First-principles data

Q: What does PBEsol give for polar orthorhombic (Pca21) ZrO2 ((101) film at 0% biaxial strain) (remark: not checked against measurements)?
A: The theoretical VBM–CBM gap is 3.87 eV.